Calculated properties

Crystal  Symmetry  Case  Method  Remark  Substitution energy [eV]
Ca2PtPdSn4  Amm2  Ag incorporated on the Pd sublattice, 1 in every 4 substituted  vdW-DF3-opt1  doubtful: it includes the strain energy of another functional's geometry  1.3
Rb2KAu3Bi2  R-3m  Sn incorporated on the Bi sublattice, 1 in every 8 substituted  AM05  doubtful: it includes the strain energy of another functional's geometry  0.2
ScHf2B6  P-31m  W substituting for Hf, 1 in 12  DFT-LDA  doubtful: it includes the strain energy of another functional's geometry  1.3
NaLaHf2O6  Imm2  Zr substituting for Hf, 1 in 8  DFT (PBEsol)  -  0.2
Sn3Si4C3  P1  P substituting for C (site 3 of 3), 1 in 9  r2SCAN+SOC  doubtful: it includes the strain energy of another functional's geometry  -0.8
manganous sulfide  Cmc2_1  Cl incorporated on the S sublattice, 1 in every 16 substituted  PET-OMat-S (machine-learned potential)  doubtful  0.0
NbO  Pm-3m  Cu substituting for Nb, 1 in 12  DFT-LDA  doubtful: it includes the strain energy of another functional's geometry  2.8
ilmenite-type zinc metagermanate  R-3  Sc incorporated on the Zn sublattice, 1 in every 8 substituted  hybrid DFT (HSE06)  doubtful: it includes the strain energy of another functional's geometry  -2.9
ε-diindium trisulfide  -  Se incorporated on the S sublattice, 1 in every 24 substituted  hybrid DFT (HSE06)  -  0.2
BaYB12  P4/mmm  Ga incorporated on the B sublattice (site 1 of 3), 1 in every 24 substituted  hybrid DFT (HSE06)  -  2.7
chalcopyrite silver gallium disulfide  I-42d  Ru incorporated on the Ga sublattice, 1 in every 10 substituted  MACE-MPA-0 (machine-learned potential)  -  2.5
Nb3B2  P4/mbm  Sc incorporated on the Nb sublattice (6-fold site), 1 in every 18 substituted  r2SCAN+SOC  -  1.1
Mo3Co3Al2  R32  Sn substituting for Al, 1 in 8  hybrid DFT (HSE06)  -  1.1
Pb6STe5  P-1  Sb incorporated on the Pb sublattice (next to 1 S and 5 Te), 1 in every 12 substituted  WC  doubtful: it includes the strain energy of another functional's geometry  1.1
Pb2ZrNbO6  R3m  Ga incorporated on the Pb sublattice (site 1 of 2), 1 in every 8 substituted  SevenNet-l3i5 (machine-learned potential)  -  -0.6
InGaAl2N4  I-42m  Sn incorporated on the Al sublattice, 1 in every 8 substituted  hybrid DFT (HSE06)  -  4.9